First-principles data

- SrHfBr<sub>6</sub> (space group C2/m, No. 12): r2SCAN+rVV10 mean net atomic charge of Sr from Bader analysis 1.61 e, mean net atomic charge of Hf from Bader analysis 2.33 e, mean net atomic charge of Br from Bader analysis -0.66 e
- C8H2Cu2N12O (space group C2/c): r2SCAN+rVV10 mean net atomic charge of Cu from Bader analysis 1.30 e, mean net atomic charge of C from Bader analysis 1.82 e, mean net atomic charge of O from Bader analysis -1.20 e, mean net atomic charge of N from Bader analysis -1.43 e, mean net atomic charge of H from Bader analysis 0.61 e
- Sc3Ge (space group P42/n): r²SCAN mean net atomic charge of Sc from Bader analysis 0.86 e, mean net atomic charge of Ge from Bader analysis -2.58 e
- Li<sub>2</sub>Tl<sub>3</sub>NpSe<sub>6</sub> (space group C2/m, No. 12): r2SCAN+rVV10 mean net atomic charge of Li from Bader analysis 0.90 e, mean net atomic charge of Tl from Bader analysis 0.61 e, mean net atomic charge of Np from Bader analysis 1.81 e, mean net atomic charge of Se from Bader analysis -0.91 e